DFT results

The band of the O-H stretch of hydrogen-bonded OH bonded to Si (the higher in wavenumber of 2 such; one mode per cell) at the reacting site after the step Ru(chd)(CO)3 → Ru(chd)(CO)2* + CO (chd = 1,3-cyclohexadiene) on α-cristobalite SiO<sub>2</sub>(101) slab bearing 4.9 single silanols (≡Si-OH) per square nanometer of surface (1.6 nm² supercell) was studied in r2SCAN+rVV10 (remark: the product may have lower forms), where its d<sub>avg</sub> of the bonds involved in the stretching mode equals 0.965 Å, its bond-parallel Cartesian force constant k<sub>∥</sub> between the two bonded atoms equals 48.0 eV/Å² and its H···O hydrogen bond distance equals 2.11 Å.

(Ca, W)-codoped t-ZrO<sub>2</sub> (P42/nmc) with dopants on 3.12% and 3.12% of cation sites, respectively (fully relaxed, single Zr<sub>30</sub>CaWO<sub>64</sub> SQS) was studied in DFT-LDA (remark: the same calculation in r2SCAN+rVV10 missed its lab check), where its energy relative to the polar orthorhombic Pca2_1 phase equals -0.4 meV per formula unit.

Within LAK on r2SCAN geometries, an In atom (bonded to 5 O at 2.07 to 2.26 Å) in amorphous In-Zn oxide (In:Zn = 5:1) (defect-free, quenched sample 3) (remark: such values missed their lab check, which had only other elements; a learned potential made the glass) is found to have a ¹¹⁵In nuclear quadrupole coupling constant (C_Q) of 181 MHz.

An O atom (bonded to 1 In, 2 Ga and 1 Zn; 3.81 Å from the defect) at an O vacancy (charge 0; the missing O was bonded to 3 Ga; nearest metals Ga at 2.2 Å, Ga at 2.3 Å, Ga at 2.3 Å, Zn at 2.8 Å and Ga at 3.1 Å) in non-crystalline In–Ga–Zn oxide with [In]:[Ga]:[Zn] = 1:4:1 was studied in LAK on r2SCAN geometries (remark: such values missed their lab check; a learned potential made the glass; includes a lasting rearrangement of the glass), where its ¹⁷O quadrupole coupling constant (C_Q) equals -2.22 MHz.

Within r2SCAN+rVV10 on rescaled rev-vdW-DF2 geometries, inward migration of atomic chlorine at the (110) surface of rhodium (1.6 Cl/nm², surface → subsurface (2.15–4.3 Å), most stable sites) (remark: not checked against measurements; a lower route may have been missed) is found to have an overall energy barrier without zero-point correction of 8.11 eV.

(Mg, W) co-doped BaTiO<sub>3</sub> perovskite (1 Mg and 1 W on Ti sites per 8 f.u.) (most stable configuration found, fully relaxed, monoclinic Cm, pseudocubic a ≤ b ≤ c) was studied in GGA-PBEsol (remark: the same calculation in r2SCAN+rVV10 missed its lab check; the cell is polar, so this may be a frozen ferroelectric's response), where its soft-mode frequency (E ∥ a) equals 85 cm⁻¹, its frequency of the soft mode polarized along b equals 85 cm⁻¹, its soft-mode frequency along the c axis equals 132 cm⁻¹, its soft-mode dielectric strength normalised to the sum over all polar phonons (E ∥ a) equals 0.22, its relative contribution of the soft mode to the lattice dielectric constant along b equals 0.22 and its fractional soft-mode contribution to ε<sub>ion</sub> along c equals 0.14.

molybdenum acetylacetonate Mo(acac)3 on molybdenum (110) precovered with oxygen at 6.8 atoms/nm² (1.75 nm² cell, acac: acetylacetonate) was studied in r2SCAN+rVV10//rev-vdW-DF2 (remark: the same calculation in rev-vdW-DF2 missed its lab check on clean surfaces), where its adsorption energy (negative values indicate binding) equals -5.36 eV and its coverage-induced change in adsorption energy from the clean surface (positive if weaker) equals 1.92 eV.

Within r2SCAN+rVV10, an unsupported 6-cation-layer (100) slab cleaved from ferroelectric o-HfO<sub>2</sub> (Pca21) (polar axis along c, 1×2 supercell, clean surfaces, 1 Mg substituting for Hf in the second cation layer, 1 O vacancy, both per 51 Å² supercell) (remark: not checked against measurements) is found to have a Mg dopant solution energy vs. rock-salt MgO taken in and monoclinic HfO<sub>2</sub> expelled of 1.063 eV per Mg and a doping-induced change in the vacuum level difference (dopant-side surface minus opposite surface) of 0.21 eV.

Within HSE06 on r2SCAN geometries, an O atom (bonded to 3 In and 1 Zn; 3.50 Å from the defect) at an O vacancy holding one H (charge +1; as H on metal; the missing O was bonded to 4 In; nearest metals In at 2.1 Å, In at 2.2 Å, In at 2.4 Å, In at 2.8 Å and Zn at 3.7 Å) in indium zinc oxide (amorphous, 2 In per 1 Zn) (remark: such values missed their lab check; a learned potential made the glass; the structure isn't a minimum in HSE06; the sign means little, as η is near 1) is found to have a ¹⁷O quadrupole coupling constant (C_Q) of 1.86 MHz.

Within r²SCAN, the complex formed by Zn at the Sn position and Sb at the Sn position in rutile SnO<sub>2</sub> (most stable configuration of each charge state) (remark: not checked against measurements) is found to have a ΔV<sub>rel</sub> (q = -1, E<sub>F</sub> = E<sub>V</sub>) of -1.7 Å^3, a relaxation volume for q = -1, E<sub>F</sub> at the CBM of -10.3 Å^3, a dΔE_f/dε for (001) in-plane biaxial strain (positive in tension), q = -1, ε<sub>F</sub> = 0 at the VBM of 8 meV/% and a dE^f/dε under [100] uniaxial tension, charge state -1, E<sub>F</sub> = E<sub>V</sub> of 2 meV/%.

The complex formed by F in an interstitial position and Mo at the In position in bixbyite In<sub>2</sub>O<sub>3</sub> (charge 0, spin 1, on the In site with 6 O at a mean 2.19 Å, about C1 symmetry, nucleus: In with 6 O at 2.13 to 2.25 Å, 3.34 Å from the atom with the most spin) was studied in r2SCAN on HSE06 geometries (remark: rough, as it's sensitive to the k-mesh; the isotropic part lacks core polarization), where its isotropic hyperfine coupling constant a<sub>iso</sub> for ¹¹⁵In equals 153 MHz and its ¹¹⁵In dipolar hyperfine coupling T (A∥ = A<sub>iso</sub> + 2T) equals 2.39 MHz.

An O atom (bonded to 3 In and 1 Zn; 3.99 Å from the defect) at an O vacancy holding one H (charge +1; as H on metal; the missing O was bonded to 4 In; nearest metals In at 2.1 Å, In at 2.3 Å, In at 2.3 Å, In at 2.5 Å and In at 3.1 Å) in amorphous In-Ga-Zn oxide (In:Ga:Zn = 3:1:1) was studied in r²SCAN (remark: such values missed their lab check; a learned potential made the glass), where its ¹⁷O quadrupole coupling constant (C_Q) equals 2.29 MHz and its electric field gradient asymmetry parameter equals 0.59.

An O atom (bonded to 2 Si at 1.63 to 1.67 Å with an angle of 134°; 2.9 Å from the defect's centre; 0.3 Å into the amorphous SiO2 from the interface) at a Si dangling bond (backed by two O and one Si) with added OH (charge 0; 1.6 Å into the amorphous SiO2 from the interface) in a stack of SiO2 on Si(110) was studied in r2SCAN ΔSCF on HSE06 geometries (remark: atoms' shifts narrowly missed their lab check; one small model of the interface), where its ΔBE (O 1s, same atom, with defect minus without) equals 0.20 eV.

Within r²SCAN, one impact of a neutral 25 eV Ar atom on hydroxylated monoclinic HfO2(-111), with 2.3 terminal OH and 2.3 bridging OH per nm², after adding 6.1 HF per nm² (θ<sub>i</sub> = 0°, aimed at a spot 0.1 Å from the highest-lying Hf atom, trajectory line 1.56 Å from H lying 0.9 Å above the top and 1.62 Å from H lying 0.8 Å above the top, T = 0 K, evaluated at the force maximum on the projectile) (remark: not checked against measurements; one trajectory, not a mean) is found to have a relative potential energy (reference: substrate at rest, projectile far from the surface) of 9.25 eV.

The etch step (*Ge)(*GeH)2Ge• + CF4(g) → (*Ge)(*GeH)2GeF + CF3(g) (the dangling bond taking F from CF4) on Ge(110) surface with each topmost Ge atom bonded to one H atom (1.36 nm² supercell) was studied in rev-vdW-DF2//r2SCAN+rVV10 (remark: not checked against measurements), where its adsorption energy E<sub>ads</sub> before reaction (negative = exothermic) equals -0.13 eV, its energy of the separated products relative to the separated reactants equals 0.70 eV, its energy of the adsorbed products relative to the separated reactants equals 0.54 eV and its desorption energy of the gas-phase product equals 0.16 eV.

Within rev-vdW-DF2//r2SCAN+rVV10, the reaction YCl3(py)* + pyridine(g) → YCl3(py)2* (py = pyridine) at a top Y atom (originally bonded to 5 O) on bare bixbyite Y2O3(111) (1.94 nm² cell) (remark: not checked against measurements; a state may be metastable) is found to have an energy of reaction for ligand uptake of -0.49 eV.